formula  space group  system  method  remark  result
initially bare Cu(111), then modified (added N: 18.2 per nm²)  -  recoil ejection of N from the surface, kick along the outward normal to the N atom, which has 4 N-Cu bonds to the surface and is outermost, 0.66 nm² cell at 0 K  r²SCAN  -  mean N–Cu anchoring bond length, pre-kick 1.88 Å; net atomic charge from Bader analysis of the N atom about to be kicked -1.13 e; pre-recoil average Bader net charge of the copper atoms bonded to it 0.50 e
carbon substituting for oxygen near the interface of amorphous HfO₂ on amorphous InGa₃Zn₂O₈  -  within non-crystalline InGa₃Zn₂O₈, 1.9 Å from interface no. 1  HSE  one site in one model; one charge is only metastable; the glass itself may hold the carrier; includes a wider rearrangement of the stack; this method missed its lab check  (+4/+2) charge transition level above the VBM of amorphous InGa₃Zn₂O₈ 3.27 eV; (+2/-2) charge transition level above the VBM of amorphous InGa₃Zn₂O₈ 3.75 eV; (-1/-2) charge transition level above the VBM of amorphous InGa₃Zn₂O₈ 2.90 eV
W–O bond cleavage in WO₂(OH)-OWO₂OH (a cluster model of WO₃) by OH⁻ in aqueous solution  -  microsolvated with 1 extra H2O, 1 mol·L⁻¹ etchant, hydrolysis mechanism  ωB97M-V/SMD//B3LYP-D4  this method missed its lab check; includes the metal's uptake of water; the metal may hold too few waters; with so few waters the separated reactants lie too high, so the etchant seems too reactive; forms with a further bridge, which can be much lower, were left out  relative electronic energy of the pre-reactive complex (separated reactants set to zero) -205.2 kJ/mol
alpha-Al₂O₃  R-3c  Zn–N complex (Zn_Al–N_O), charge 0, spin 1, about C1 symmetry, nucleus: O with 4 Al at 1.85 to 2.01 Å, 2.63 Å from the atom with the most spin  HSE  -  isotropic hyperfine parameter a for ¹⁷O -4.71 MHz; ¹⁷O dipolar hyperfine coupling T (A∥ = a_iso + 2T) -4.07 MHz; CQ(¹⁷O) 2.02 MHz; EFG asymmetry parameter η 0.41; spin-up minus spin-down electron count in the atom's Voronoi cell 0.042 electrons; s contribution to the site's PAW-sphere spin magnetisation 0.001 electrons